DFT results

Within r2SCAN, the (111) facet of Ca$_{3}$Sr in No. 221 (12.9 Å thin film) is found to have a surface energy γ of 0.5 J/m2.
Within PBE+D3(BJ), the (11-20) surface of Al2B3As5 in R3m (5.4 Å film) (remark: doubtful: it includes the strain energy of another functional's geometry) is found to have a surface energy γ of 1.0 J/m2.
Within PBEsol, the (001) facet of CoCu$_{3}$ in No. 63 (7.0 Å thin film) is found to have a surface energy γ of 2.1 J/m2.
Within PBE, the (001) facet of scheelite-type barium tungstate in No. 88 (12.9 Å thin film) is found to have a surface energy γ of 0.3 J/m2.
The (11$\bar{2}$0) facet of HfSiC$_{2}$ in No. 156 (6.7 Å thin film) was studied in r2SCAN, where its surface energy γ equals 1.6 J/m2.
Within r2SCAN, the (010) facet of FeB-type YNi in No. 62 (4.1 Å thin film) (remark: doubtful: it includes the strain energy of another functional's geometry) is found to have a surface energy γ of 1.3 J/m2.
The (100) facet of LuOs$_{2}$Si$_{2}$ in No. 139 (4.1 Å thin film) was studied in PBE (remark: doubtful: it includes the strain energy of another functional's geometry), where its surface energy γ equals 2.3 J/m2.
The (10$\bar{1}$0) facet of beta-Pd$_{2}$As (11.6 Å thin film) was studied in r2SCAN, where its surface energy γ equals 0.9 J/m2.